HSE06 predicts that H_i in the interface region of Al₂O₃ on In-terminated InAs(001) (2.1 Å into the InAs from interface 2, the lower cation-terminated (001) face of InAs against Al2O3, bonded to 1 As at charge +1, bonded to 1 In at charge -1) (remark: one site in one model; one charge is only metastable; includes a wider rearrangement of the stack; not converged with the cell's size; a charge may be bound only by the small cell; this method missed its lab check) has a thermodynamic charge-state transition energy (0/-1) measured from the valence band top of amorphous Al₂O₃ of 2.17 eV and a depth of the (0/-1) defect level below the conduction band edge of amorphous Al₂O₃ of 3.27 eV.

HISS predicts that V_O with NH added, near the amorphous Al₂O₃/amorphous SiO₂ interface (distance from interface 1 into the amorphous Al₂O₃: 1.2 Å) (remark: one site in one model; the glass itself may hold the carrier; the passivant doesn't stay bonded at the defect; an unsure charge correction; the same calculation in HSE06 missed its lab check) has a thermodynamic charge-state transition energy (+4/+3) measured from the valence band top of amorphous Al₂O₃ of 0.48 eV.